| Compound | Symmetry | System | Functional | Remark | Specific surface energy [J/m^2] | experimental value |
|---|---|---|---|---|---|---|
| tetragonal SnPd$_2$BaSb(100) slab | P4/nmm | 9.3 Å film | PET-MAD-S 1.6 (machine-learned potential) | - | 0.77 | - |
| tetragonal ZrLaAs(001) slab | P4/nmm | 8.2 Å film | mBEEF | doubtful: it includes the strain energy of another functional's geometry | 0.55 | - |
| cubic Al$_2$Ir$_6$B(111) slab | Fm$\bar{3}$m | 9.1 Å film | vdW-DF-cx | doubtful: it includes the strain energy of another functional's geometry | 2.85 | - |
| orthorhombic Bi$_2$CsF$_7$(100) slab | Cmmm | 14.5 Å film | SevenNet-0 (machine-learned potential) | - | 0.22 | - |
| tetragonal SnPd$_3$(100) slab | I4/mmm | 4.1 Å film | SOGGA | doubtful: it includes the strain energy of another functional's geometry | 1.70 | - |
| monoclinic ordered Sr$_{0.2}$Ca$_{0.8}$O(010) slab | C2/m | 6.8 Å film | HISS | doubtful: it includes the strain energy of another functional's geometry | 1.53 | - |
| Sc2SbSe | Pmmn | (001) surface, 13.8 Å film | PET-MAD-S 1.6 (machine-learned potential) | - | 1.09 | - |
| rhombohedral AgNiPt$_2$(11$\bar{2}$0) slab | R$\bar{3}$m | 8.2 Å film | DFT (PBEsol) | - | 2.08 | - |
| orthorhombic Sn$_2$AuNi(100) slab | Pmmn | 5.8 Å film | r2SCAN meta-GGA | - | 0.75 | - |
| orthorhombic RhYMg(001) slab | Pnma | 12.7 Å film | DFT (PBEsol) | - | 1.31 | - |
| tetragonal Ti$_4$HfC$_2$N$_3$(110) slab | I4mm | 8.6 Å film | HISS | doubtful: it includes the strain energy of another functional's geometry | 1.56 | - |
| triclinic Sn$_2$Pd$_{13}$(100) slab | P$\bar{1}$ | 9.0 Å film | mBEEF | doubtful: it includes the strain energy of another functional's geometry | 1.35 | - |
| hexagonal AuIr$_2$La$_3$Mg$_3$(10$\bar{1}$0) slab | P$\bar{6}$2m | 6.5 Å film | r2SCAN meta-GGA | - | 0.98 | - |
| rhombohedral Al$_5$Ni$_2$Rh$_2$Ir(11$\bar{2}$0) slab | R3m | 6.2 Å film | r2SCAN meta-GGA | - | 1.85 | - |
| monoclinic Ru$_2$V$_5$(100) slab | C2/m | 4.6 Å film | r2SCAN+SOC | doubtful: it includes the strain energy of another functional's geometry | 3.38 | - |
| rhombohedral Al$_4$NiCo$_2$(11$\bar{2}$0) slab | R3m | 4.1 Å film | HSE06 hybrid DFT | doubtful: it includes the strain energy of another functional's geometry | 1.56 | - |
| CoNiTe4 | C2/m | (010) surface, 3.8 Å film | DFT (PBEsol) | - | 0.63 | - |
| orthorhombic NbTi$_2$Si$_6$(001) slab | C222 | 13.1 Å film | r2SCAN meta-GGA | - | 2.07 | - |
| tetragonal Pt$_2$Ru(001) slab | I4/mmm | 5.8 Å film | r2SCAN+SOC | - | 1.83 | - |
| tetragonal Sn$_2$InTe$_4$(110) slab | I$\bar{4}$2d | 11.1 Å film | PET-OMat-S (machine-learned potential) | - | 0.09 | - |
| hexagonal CoMn$_5$(10$\bar{1}$0) slab | P$\bar{6}$2m | 3.7 Å film | PET-OMat-S (machine-learned potential) | - | 2.94 | - |
| Mg4Pt2InAl | P-6m2 | (11-20) surface, 4.5 Å film | HSE06 hybrid DFT | doubtful: it includes the strain energy of another functional's geometry | 1.02 | - |
| Au | R-3m | (0001) surface, 21.4 Å film | r2SCAN+SOC | - | 0.90 | Au (fcc, Fm-3m): mean surface energy = 1.4 J/m² |
| RuCo2Ag | P3m1 | (11-20) surface, 6.6 Å film | DFT-LDA | doubtful: it includes the strain energy of another functional's geometry | 2.65 | - |